Calculated properties

formula; space group; case; method; remark; result
Zn4Si; I-42m; -; DFT-HSE06; -; formation energy 0.30 eV per atom
trigonal Au1 In2 Pd1; P-3m1; biaxial ε∥ = +3%, (0001) plane; HSE12; -; "density of states within about 0.2 eV of the Fermi level 0.334 states/eV per atom; mean Fermi velocity 11.34 10⁵ m/s; energy relative to the unstrained cell 17.29 meV/atom; mean in-plane stress, positive in tension 4.221 GPa"
monoclinic Ba2 Mg2 P4 Sr1; C2/m; -; PET-OMAD-S (machine-learned potential); -; lowest optical phonon at the zone centre (negative if imaginary) 76.39 cm⁻¹
CdV2O6; C2/m; on the lattice of ZnV2O6; DFT-PBEsol; without LO-TO splitting; highest zone-center phonon frequency 982 cm⁻¹
LaAgCuIn3; P-6m2; -; DFT-HSE06; -; calculated band gap 0.00 eV
rhombohedral Pb1 Se2 Sr1; R-3m; -; PBEsol on HSE06 bands+SOC; -; "electron mobility at 300 K (mean over directions) 111.9 cm²/(V s); electron mobility at 300 K (in the basal plane) 133.6 cm²/(V s); electron mobility at 300 K (along c) 68.38 cm²/(V s); hole mobility at 300 K (mean over directions) 63.54 cm²/(V s); hole mobility at 300 K (in the basal plane) 64.24 cm²/(V s); hole mobility at 300 K (along c) 62.15 cm²/(V s)"
Sc2ZrN2; Immm; -; DFT-HSE06; -; density of states within about 0.4 eV of the Fermi level 0.383 states/eV per atom
monoclinic Ag3 Cu6 Rh1; Pm; -; DFT-PBEsol; -; "mean distance from Rh to its 12 nearest neighbours 2.712 Å; mean distance from Ag to its 12 nearest neighbours 2.732 Å"
trigonal O1 Ti6; P-31m; -; LDA (VWN); -; density of states within about 0.2 eV of the Fermi level 0.779 states/eV per atom
orthorhombic Ga1 La1 O1 S2; Pbcm; -; DFT-r2SCAN; -; "lattice constant a 5.790 Å; lattice constant b 11.51 Å; lattice constant c 5.573 Å; density 5.163 g/cm³; mean distance to the nearest neighbour 2.154 Å; mean distance from S to its nearest neighbour 2.232 Å"
tetragonal As1 K2 P1 Sr2; P-4m2; -; WC; doubtful; hole mass (harmonic mean over directions) 1.275 m_e
In5GaP5As; P3m1; +1% biaxial strain in the (11-20) plane; PBEsol0; -; calculated smallest direct gap 1.379 eV
monoclinic Se6 Sn5; C2/m; -; MACE-MPA-0 (machine-learned potential); -; formation energy -0.41 eV per atom
Nb3In; Pm-3n; -; DFT-HSE06; -; density of states within about 0.4 eV of the Fermi level 1.049 states/eV per atom
tetragonal Au1 Cu3 Y2; P4mm; -; DFT-PBEsol; -; "density of states within about 0.2 eV of the Fermi level 0.399 states/eV per atom; Drude plasma energy (mean over directions) 4.249 eV; Drude plasma energy (in the basal plane) 4.666 eV; Drude plasma energy (along c) 3.256 eV; resistivity times mean free path, ρλ (mean over directions) 16.16 10⁻¹⁶ Ω m²; resistivity times mean free path, ρλ (in the basal plane) 13.68 10⁻¹⁶ Ω m²"
Be2RuH6; Fm-3m; -; DFT-r2SCAN; doubtful; mean electron effective mass 0.73 electron masses
tetragonal Cu2 In1 Rh1; I-4m2; in the RhZn2In lattice; DFT-HSE06; -; calculated band gap 0.00 eV
orthorhombic Cd1 Hg1 Mg1 Te3; Imm2; -; PET-MAD-S 1.6 (machine-learned potential); -; formation energy -0.63 eV per atom
orthorhombic TiSiO4 (titanium orthosilicate); Cmmm; -; DFT (LDA); -; formation energy -3.26 eV per atom
monoclinic C2 Ge1 Mg3 N6; C2/m; -; WC; doubtful: it includes the strain energy of another functional's geometry; formation energy -0.37 eV per atom
monoclinic Br3 Cs2 F6 Rb1; C2/m; -; DFT-PBEsol; -; "mean distance from Rb to its 6 nearest neighbours 2.826 Å; mean distance from Cs to its 6 nearest neighbours 2.995 Å"
trigonal Hf1 S1 Se1; P3m1; biaxial ε∥ = -0.8%, (0001) plane; r2SCAN+D3(BJ); -; volume 23.5 Å³ per atom
PtMnTe4; P2/m; -; vdW-DF-cx; not the ground state; "density of states within about 0.2 eV of the Fermi level 0.438 states/eV per atom; spin polarisation near the Fermi level 24.49 %; largest spin moment on one atom 3.588 μB"
PtPd2; P-3m1; -; HSE12; -; calculated band gap 0.00 eV